Computed values

amorphous TiO (atomic ratio Ti:O = 33.3:66.7), C at an interstitial site / hybrid DFT (HSE06) (remark: this method missed its lab check; a learned potential made the glass) / standard deviation of the vertical +2 → +3 trap level above the valence band edge, taken over sites: 0.31 eV
amorphous HfAl2O5, Cu on Al's site / hybrid DFT (HSE06) (remark: this method missed its lab check; a learned potential made the glass; only 3 of 6 sites gave a value) / standard deviation of the vertical +1 → 0 trap level above the valence band edge, taken over sites: 1.00 eV
amorphous TeO2, interstitial C / hybrid DFT (HSE06) (remark: this method missed its lab check; a learned potential made the glass) / standard deviation of the vertical +2 → +3 trap level above the valence band edge, taken over sites: 0.18 eV
amorphous HfO2, Rh on Hf's site / hybrid DFT (HSE06) (remark: this method missed its lab check; a learned potential made the glass) / standard deviation of the vertical -2 → -3 trap level above the valence band edge, taken over sites: 0.30 eV / standard deviation of the vertical -3 → -2 trap level above the valence band edge, taken over sites: 0.45 eV
amorphous Si3N4, Co on Si's site / hybrid DFT (HSE06) (remark: this method missed its lab check in oxides; a learned potential made the glass) / standard deviation of the vertical 0 → -1 trap level above the valence band edge, taken over sites: 0.22 eV / standard deviation of the vertical -1 → -2 trap level above the valence band edge, taken over sites: 0.36 eV / standard deviation of the vertical -2 → -1 trap level above the valence band edge, taken over sites: 0.29 eV / standard deviation of the vertical -3 → -2 trap level above the valence band edge, taken over sites: 0.89 eV
amorphous ScO (atomic ratio Sc:O = 40:60), Cu at an interstitial site / hybrid DFT (HSE06) (remark: this method missed its lab check; a learned potential made the glass; often inside a band) / standard deviation of the vertical +2 → +3 trap level above the valence band edge, taken over sites: 0.17 eV
amorphous WO (atomic ratio W:O = 25:75), Cr substitutional on W / hybrid DFT (HSE06) (remark: this method missed its lab check; a learned potential made the glass) / standard deviation of the vertical -2 → -1 trap level above the valence band edge, taken over sites: 0.88 eV / standard deviation of the vertical -3 → -2 trap level above the valence band edge, taken over sites: 0.56 eV
amorphous AlO (atomic ratio Al:O = 40:60), Cr substitutional on Al / hybrid DFT (HSE06) (remark: this method missed its lab check; a learned potential made the glass) / standard deviation of the vertical +2 → +1 trap level above the valence band edge, taken over sites: 0.18 eV / standard deviation of the vertical +1 → 0 trap level above the valence band edge, taken over sites: 0.79 eV / standard deviation of the vertical -1 → 0 trap level above the valence band edge, taken over sites: 0.68 eV
amorphous SnO (atomic ratio Sn:O = 33.3:66.7), Mn substitutional on Sn / hybrid DFT (HSE06) (remark: this method missed its lab check; a learned potential made the glass; only 2 of 6 sites gave a value) / standard deviation of the vertical 0 → +1 trap level above the valence band edge, taken over sites: 0.07 eV
amorphous HfSiO (atomic ratio Hf:Si:O = 16.7:16.7:66.7), Ni substitutional on Si / hybrid DFT (HSE06) (remark: this method missed its lab check; a learned potential made the glass) / standard deviation of the vertical 0 → -1 trap level above the valence band edge, taken over sites: 1.13 eV / standard deviation of the vertical -1 → -2 trap level above the valence band edge, taken over sites: 0.59 eV / standard deviation of the vertical -2 → -1 trap level above the valence band edge, taken over sites: 0.44 eV / standard deviation of the vertical -3 → -2 trap level above the valence band edge, taken over sites: 0.71 eV
amorphous LaO (atomic ratio La:O = 40:60), C substitutional on La / hybrid DFT (HSE06) (remark: this method missed its lab check; a learned potential made the glass; only 2 of 6 sites gave a value) / standard deviation of the vertical 0 → -1 trap level above the valence band edge, taken over sites: 0.69 eV
amorphous Si4O5N2, Cl on N's site / hybrid DFT (HSE06) (remark: this method missed its lab check in oxides; a learned potential made the glass; HSE06 spreads holes too much in silica; only 2 of 6 sites gave a value) / standard deviation of the vertical +1 → +2 trap level above the valence band edge, taken over sites: 0.34 eV / standard deviation of the vertical +1 → 0 trap level above the valence band edge, taken over sites: 0.53 eV
amorphous ZnSnO (atomic ratio Zn:Sn:O = 20:20:60), Mn substitutional on Sn / hybrid DFT (HSE06) (remark: this method missed its lab check; a learned potential made the glass; often inside a band) / standard deviation of the vertical 0 → -1 trap level above the valence band edge, taken over sites: 0.28 eV